Simulation summary

lanthanum yttrium oxide LaYO3 (No. 156), (11-20) facet, 5.7 Å thick film by GGA-PBEsol => electron affinity (EA) 1.4 eV
gallium aluminum phosphide GaAlP2 (No. 156), (11-20) facet, 7.6 Å thick film by PBE+D3(BJ) (remark: doubtful: it includes the strain energy of another functional's geometry) => surface energy σ 1.0 J/m²
L11 CoPt by GGA-PBEsol => unit-cell parameter a 2.668 Å, unit-cell parameter c 12.71 Å
Ga6P5As (No. 156), neutral vacancy on the gallium sublattice (V_Ga) (site 6 of 6), 36-atom host supercell, chemical potentials taken from the elemental phases by LDA (remark: doubtful) => formation enthalpy 3.1 eV